Crystal, Case, Theory, Result
hexagonal indium(III) nitride, -, DFT-PBEsol, distance between N and its 4 nearest In neighbours 2.16 angstrom
bixbyite indium(III) oxide, "nitrogen-for-oxygen substitution, electrically neutral, paramagnetic with 1 unpaired e⁻", DFT-HSE06, minimum nitrogen–indium separation r_min 2.13 angstrom; radial force constant of the shortest N–In pair 8.7 eV/Å²; interatomic distance r_N–In (2nd nearest In) 2.19 angstrom; N–In stretching force constant for the 2nd nearest In atom 6.7 eV/Å²; d(N–In) for the 3rd nearest In atom 2.19 angstrom; N–In bond-stretching force constant k (3rd closest In atom) 6.2 eV/Å²